Simulation summary

NbTa3Li4O12 (R3) / r²SCAN shifted to the HSE06 gap / RI (long-wavelength limit): 2.10 / high-frequency dielectric constant ε_∞: 4.43 / refractive index at 589 nm: 2.16 / Δn(λ → ∞): 0.038 / birefringence at 589 nm: 0.041 / Abbe number V_d: 29
KAtO3 (R3m) / r²SCAN shifted to the HSE06 gap / RI (long-wavelength limit): 2.31 / high-frequency dielectric constant ε_∞: 5.34 / refractive index at 589 nm: 2.66 / Δn(λ → ∞): 0.163 / birefringence at 589 nm: 0.389 / direct absorption edge (α = 1 μm⁻¹): 2.11 eV
Sc2Se2S (C2/m) / r²SCAN shifted to the HSE06 gap / RI (long-wavelength limit): 2.77 / high-frequency dielectric constant ε_∞: 7.66 / refractive index at 589 nm: 3.16 / Δn(λ → ∞): 0.062 / birefringence at 589 nm: 0.129 / direct absorption edge (α = 1 μm⁻¹): 2.49 eV
CsNaC2 (Pbcm) / r²SCAN shifted to the HSE06 gap / RI (long-wavelength limit): 1.72 / high-frequency dielectric constant ε_∞: 2.95 / refractive index at 589 nm: 1.75 / Δn(λ → ∞): 0.125 / birefringence at 589 nm: 0.139 / Abbe number V_d: 30
Fe2Cu10Sb4S13 (I-42m) / r²SCAN shifted to the HSE06 gap / RI (long-wavelength limit): 3.35 / high-frequency dielectric constant ε_∞: 11.2 / refractive index at 589 nm: 3.94 / Δn(λ → ∞): 0.150 / birefringence at 589 nm: 0.225 / direct absorption edge (α = 1 μm⁻¹): 1.49 eV
Sr3NiNb2O9 (P-3m1) / r²SCAN+U shifted to the HSE06 gap / RI (long-wavelength limit): 2.10 / high-frequency dielectric constant ε_∞: 4.42 / refractive index at 589 nm: 2.16 / Δn(λ → ∞): 0.019 / birefringence at 589 nm: 0.021 / Abbe number V_d: 28
LiAcTh2N4 (Cmcm) / r²SCAN shifted to the HSE06 gap / RI (long-wavelength limit): 2.62 / high-frequency dielectric constant ε_∞: 6.87 / refractive index at 589 nm: 2.87 / Δn(λ → ∞): 0.144 / birefringence at 589 nm: 0.357 / direct absorption edge (α = 1 μm⁻¹): 2.13 eV
MnLa3SrLiO8 (Amm2) / r²SCAN+U shifted to the HSE06 gap / RI (long-wavelength limit): 2.12 / high-frequency dielectric constant ε_∞: 4.48 / refractive index at 589 nm: 2.17 / Δn(λ → ∞): 0.068 / birefringence at 589 nm: 0.078 / Abbe number V_d: 26
Zr9YO20 (P1) / r²SCAN shifted to the HSE06 gap / RI (long-wavelength limit): 2.20 / high-frequency dielectric constant ε_∞: 4.86 / refractive index at 589 nm: 2.38 / Δn(λ → ∞): 0.086 / birefringence at 589 nm: 0.307 / direct absorption edge (α = 1 μm⁻¹): 2.21 eV
GdRbCl4 (P-1) / r²SCAN+rVV10 shifted to the HSE06 gap / RI (long-wavelength limit): 1.70 / high-frequency dielectric constant ε_∞: 2.89 / refractive index at 589 nm: 1.72 / Δn(λ → ∞): 0.033 / birefringence at 589 nm: 0.035 / Abbe number V_d: 51
InK3As2 (Ibam) / r²SCAN+rVV10 shifted to the HSE06 gap / RI (long-wavelength limit): 2.61 / high-frequency dielectric constant ε_∞: 6.83 / refractive index at 589 nm: 3.13 / Δn(λ → ∞): 0.125 / birefringence at 589 nm: 0.161 / direct absorption edge (α = 1 μm⁻¹): 1.44 eV
Tl3Ca2SbO6 (C2/m) / r²SCAN shifted to the HSE06 gap / RI (long-wavelength limit): 2.46 / high-frequency dielectric constant ε_∞: 6.07 / refractive index at 589 nm: 2.76 / Δn(λ → ∞): 0.089 / birefringence at 589 nm: 0.172 / direct absorption edge (α = 1 μm⁻¹): 2.53 eV
Rb3SbSe4 (I-43m) / r²SCAN+rVV10 shifted to the HSE06 gap / RI (long-wavelength limit): 2.14 / high-frequency dielectric constant ε_∞: 4.56 / refractive index at 589 nm: 2.30 / direct absorption edge (α = 1 μm⁻¹): 2.85 eV / computed absorption onset energy minus bandgap: 0.28 eV / direct absorption edge (α = 10 μm⁻¹): 3.06 eV
hydrated lime-II / r²SCAN shifted to the HSE06 gap / RI (long-wavelength limit): 1.64 / high-frequency dielectric constant ε_∞: 2.68 / refractive index at 589 nm: 1.65 / Δn(λ → ∞): 0.022 / birefringence at 589 nm: 0.022 / Abbe number V_d: 62; vs experiment: Ca(OH)2 (portlandite): refractive index 1.574 (single tabulated value); Ca(OH)2 (portlandite, P-3m1): size of the birefringence 0.029 (optically negative)
ZnRbSbBr6 (P312) / r²SCAN shifted to the HSE06 gap + spin-orbit coupling / RI (long-wavelength limit): 2.03 / high-frequency dielectric constant ε_∞: 4.11 / refractive index at 589 nm: 2.14 / Δn(λ → ∞): 0.068 / birefringence at 589 nm: 0.085 / Abbe number V_d: 11
SrZr(PO4)2 (P-3m1) / r²SCAN shifted to the HSE06 gap / RI (long-wavelength limit): 1.69 / high-frequency dielectric constant ε_∞: 2.85 / refractive index at 589 nm: 1.71 / Δn(λ → ∞): 0.038 / birefringence at 589 nm: 0.039 / Abbe number V_d: 49